DFT results

Within r2SCAN, an O atom (bonded to 3 Ga; 3.63 Å from the defect) at an O vacancy holding one H (charge -1; as H on metal; the missing O was bonded to 3 Ga; nearest metals Ga at 1.8 Å, Ga at 1.9 Å, Ga at 2.4 Å, Ga at 3.3 Å and Ga at 3.6 Å) in amorphous Ga2O3 (remark: not checked against measurements; a learned potential made the glass; metals trap two of the electrons, and in HSE06 such forms are almost never as stable as charge +1; without the cell's charged background, about 0.2 eV higher per unit of positive charge; with the core hole its sign may differ) is found to have an O 1s BE shift (initial state only) vs. mean O BE of the defect-free film of -0.44 eV and an initial-state contribution to the O 1s binding energy shift, referenced to the same atom with no defect present of 0.03 eV.
SiCl2I2 on Ni-terminated δ-Ni2Si(100), axes b < a < c was studied in r2SCAN+rVV10//rev-vdW-DF2 (remark: the same calculation in rev-vdW-DF2 missed its lab check; some starts fell apart, so it may be short-lived), where its E_ads (negative if bound) equals -1.88 eV and its energy of formation from HCl(g), SiH4(g), HI(g) and H2(g) equals -4.86 eV.
Within RPBE//PBE0-D3(BJ), the gas-phase reaction Ir(acac)(cod) → Ir(CH3)(cod) + CH3C(O)CHCO (acac: acetylacetonate, cod: 1,5-cyclooctadiene) (remark: not checked against measurements) is found to have a ΔHr(T = 298 K) of 228.3 kJ mol⁻¹.
Within rev-vdW-DF2, atomic O adsorbed on Mo(110) precovered with 12.5 CO per nm² (1.12 nm² cell) (remark: this method missed its lab check on clean surfaces) is found to have a formation energy ΔEf with respect to gaseous H2O and H2 of -0.95 eV and a shift in adsorption energy vs. the clean surface (positive if weaker) of 0.88 eV.